Relaxed structures from a DFT study of CH2C(C)CH2 adsorbed on Al/Cu-terminated η2-CuAl(001) (axes b < c < a)

They can include metastable forms and reference structures, such as a clean host or a free molecule. Learned potentials proposed many of the starting structures, and made any amorphous part.

A slab (Al60C4Cu55H4), relaxed in rev-vdW-DF2 with the first 80 atoms held:
123
Lattice="11.861 0 0 -5.7262 10.3872 0 0 0 27.5" pbc="T T F"
Al 3.222 1.439 6
Cu 5.719 1.651 6.026
Al -0.295 3.516 6
Cu 2.202 3.728 6.026
Al 8.048 5.594 6
Cu -1.315 5.806 6.026
Al 4.531 7.671 6
Cu 7.028 7.883 6.026
Al 1.013 9.749 6
Cu 3.511 9.961 6.026
Al 8.217 1.863 6.053
Al 4.699 3.94 6.053
Al 1.182 6.018 6.053
Al -2.335 8.095 6.053
Al 6.008 10.173 6.053
Cu 1.074 1.818 7.314
Cu 9.417 3.895 7.314
Cu 5.9 5.973 7.314
Cu 2.382 8.05 7.314
Cu -1.135 10.128 7.314
Cu 10.333 1.429 7.399
Cu 6.815 3.507 7.399
Cu 3.298 5.584 7.399
Cu -0.219 7.662 7.399
Cu -3.737 9.739 7.399
Al 5.745 1.694 8.638
Al 2.228 3.772 8.638
Al -1.29 5.849 8.638
Al 7.054 7.926 8.638
Al 3.536 10.004 8.638
Al 2.954 0.985 8.86
Al -0.563 3.063 8.86
Al 7.78 5.14 8.86
Al 4.263 7.217 8.86
Al 0.745 9.295 8.86
Al 0.163 0.276 9.083
Al 8.507 2.353 9.083
Al 4.989 4.431 9.083
Al 1.472 6.508 9.083
Al -2.046 8.586 9.083
Cu 7.436 0.541 10.321
Cu 3.919 2.618 10.321
Cu 0.401 4.696 10.321
Cu -3.116 6.773 10.321
Cu 5.227 8.851 10.321
Cu 4.834 0.152 10.406
Cu 1.317 2.229 10.406
Cu -2.201 4.307 10.406
Cu 6.143 6.384 10.406
Cu 2.625 8.462 10.406
Al 9.552 0.107 11.668
Cu 0.189 0.319 11.694
Al 2.686 0.531 11.72
Al 6.035 2.185 11.668
Cu 8.532 2.397 11.694
Al -0.832 2.608 11.72
Al 2.517 4.262 11.668
Cu 5.015 4.474 11.694
Al 7.512 4.686 11.72
Al -1 6.34 11.668
Cu 1.497 6.551 11.694
Al 3.995 6.763 11.72
Al -4.518 8.417 11.668
Cu -2.02 8.629 11.694
Al 0.477 8.841 11.72
Cu 7.404 0.486 12.982
Cu 3.886 2.564 12.982
Cu 0.369 4.641 12.982
Cu -3.148 6.718 12.982
Cu 5.195 8.796 12.982
Cu 4.802 0.097 13.067
Cu 1.284 2.175 13.067
Cu -2.233 4.252 13.067
Cu 6.111 6.33 13.067
Cu 2.593 8.407 13.067
Al 0.214 0.362 14.305
Al 8.557 2.44 14.305
Al 5.04 4.517 14.305
Al 1.523 6.595 14.305
Al -1.995 8.672 14.305
Al 5.791 1.773 14.503
Al 2.277 3.847 14.53
Al -1.247 5.918 14.515
Al 7.054 7.966 14.606
Al 3.562 10.023 14.607
Al 2.982 1.034 14.745
Al -0.527 3.114 14.73
Al 7.831 5.154 14.717
Al 0.731 9.36 14.736
Al 4.285 7.269 14.781
Cu 10.311 1.296 16.029
Cu -0.304 7.524 16.049
Cu 6.743 3.355 16.05
Cu 3.236 5.45 16.081
Cu -2.874 7.208 16.14
Cu -3.854 9.639 16.067
Cu 7.707 0.975 16.17
Cu 4.182 3.05 16.165
Cu 0.669 5.144 16.17
Cu 5.489 9.28 16.172
Al 8.95 3.041 17.098
Al 5.455 5.14 17.123
Al 1.911 7.246 17.113
Al -1.653 9.284 17.11
Cu 3.041 1.129 17.245
Cu -0.472 3.225 17.217
Cu 7.893 5.274 17.203
Cu 0.825 9.437 17.25
Al 5.519 1.293 17.277
Al 1.977 3.34 17.264
Al -1.52 5.484 17.293
Cu 4.396 7.29 17.347
Al 0.531 0.909 17.542
Al 3.23 9.743 17.54
Al 6.951 7.589 17.588
C 4.814 8.958 18.29
C 5.879 9.343 19.141
C -0.033 0.349 19.464
C 6.919 8.341 19.452
H 10.912 0.944 19.573
H -4.04 8.737 19.934
H 6.504 7.504 20.033
H 0.71 0.561 20.24

A slab (Al60C4Cu55H4), relaxed in rev-vdW-DF2 with the first 80 atoms held:
123
Lattice="11.861 0 0 -5.7262 10.3872 0 0 0 27.5" pbc="T T F"
Al 3.222 1.439 6
Cu 5.719 1.651 6.026
Al -0.295 3.516 6
Cu 2.202 3.728 6.026
Al 8.048 5.594 6
Cu -1.315 5.806 6.026
Al 4.531 7.671 6
Cu 7.028 7.883 6.026
Al 1.013 9.749 6
Cu 3.511 9.961 6.026
Al 8.217 1.863 6.053
Al 4.699 3.94 6.053
Al 1.182 6.018 6.053
Al -2.335 8.095 6.053
Al 6.008 10.173 6.053
Cu 1.074 1.818 7.314
Cu 9.417 3.895 7.314
Cu 5.9 5.973 7.314
Cu 2.382 8.05 7.314
Cu -1.135 10.128 7.314
Cu 10.333 1.429 7.399
Cu 6.815 3.507 7.399
Cu 3.298 5.584 7.399
Cu -0.219 7.662 7.399
Cu -3.737 9.739 7.399
Al 5.745 1.694 8.638
Al 2.228 3.772 8.638
Al -1.29 5.849 8.638
Al 7.054 7.926 8.638
Al 3.536 10.004 8.638
Al 2.954 0.985 8.86
Al -0.563 3.063 8.86
Al 7.78 5.14 8.86
Al 4.263 7.217 8.86
Al 0.745 9.295 8.86
Al 0.163 0.276 9.083
Al 8.507 2.353 9.083
Al 4.989 4.431 9.083
Al 1.472 6.508 9.083
Al -2.046 8.586 9.083
Cu 7.436 0.541 10.321
Cu 3.919 2.618 10.321
Cu 0.401 4.696 10.321
Cu -3.116 6.773 10.321
Cu 5.227 8.851 10.321
Cu 4.834 0.152 10.406
Cu 1.317 2.229 10.406
Cu -2.201 4.307 10.406
Cu 6.143 6.384 10.406
Cu 2.625 8.462 10.406
Al 9.552 0.107 11.668
Cu 0.189 0.319 11.694
Al 2.686 0.531 11.72
Al 6.035 2.185 11.668
Cu 8.532 2.397 11.694
Al -0.832 2.608 11.72
Al 2.517 4.262 11.668
Cu 5.015 4.474 11.694
Al 7.512 4.686 11.72
Al -1 6.34 11.668
Cu 1.497 6.551 11.694
Al 3.995 6.763 11.72
Al -4.518 8.417 11.668
Cu -2.02 8.629 11.694
Al 0.477 8.841 11.72
Cu 7.404 0.486 12.982
Cu 3.886 2.564 12.982
Cu 0.369 4.641 12.982
Cu -3.148 6.718 12.982
Cu 5.195 8.796 12.982
Cu 4.802 0.097 13.067
Cu 1.284 2.175 13.067
Cu -2.233 4.252 13.067
Cu 6.111 6.33 13.067
Cu 2.593 8.407 13.067
Al 0.214 0.362 14.305
Al 8.557 2.44 14.305
Al 5.04 4.517 14.305
Al 1.523 6.595 14.305
Al -1.995 8.672 14.305
Al 2.257 3.849 14.502
Al -1.237 5.932 14.494
Al 7.102 8.009 14.512
Al 3.614 10.036 14.493
Al 5.731 1.728 14.598
Al -0.547 3.115 14.744
Al 4.304 7.243 14.729
Al 0.769 9.277 14.703
Al 2.933 1.043 14.75
Al 7.833 5.205 14.854
Cu 7.66 0.854 15.895
Cu 10.236 1.271 16.044
Cu 3.167 5.459 16.037
Cu 4.151 3.039 16.094
Cu 6.703 3.414 16.061
Cu -0.336 7.52 16.084
Cu -3.805 9.59 16.099
Cu 0.619 5.112 16.159
Cu -2.881 7.191 16.174
Cu 5.484 9.29 16.164
Al 0.604 0.985 17.111
Al 1.851 7.23 17.123
Al -1.613 5.323 17.18
Cu 4.283 7.409 17.211
Al 6.725 7.44 17.204
Al -1.603 9.33 17.152
Cu 0.82 9.489 17.216
Cu 3.126 1.161 17.267
Cu -0.52 3.164 17.262
Al 1.99 3.379 17.269
Al 3.282 9.677 17.281
Al 8.845 2.722 17.426
Al 5.142 5.064 17.449
Cu 7.817 5.291 17.457
Al 5.742 1.493 17.553
C 7.058 2.846 18.259
C 6.753 3.993 19.127
C 5.342 4.368 19.334
H 4.684 3.499 19.467
C 7.779 4.842 19.597
H 8.786 4.444 19.726
H 5.177 5.123 20.114
H 7.515 5.676 20.251
